double perovskite MgBa2TeO6 / DFT-r2SCAN / energy of formation: -2.5 eV/atom
orthorhombic cesium lead tin bromide (CsPbSnBr5) (space group #69) / DFT (LDA) / energy of formation: -1.5 eV/atom